DFT results

DFT-r2SCAN predicts that Ta2Nb3W3 [Immm] has a field gradient Vzz (Ta) of 3.55 ×10²¹ V/m², a field gradient's asymmetry (Ta) of 0.73, a quadrupole coupling size (Ta) of 272 MHz and a highest NQR line (Ta) of 55.0 MHz.
DFT-r2SCAN gives Cs2PdH4F10 [P21/c] an energy above hull of 0.0 meV/atom, a cohesive energy of 3.43 eV/atom and a density of 3.72 g/cm³.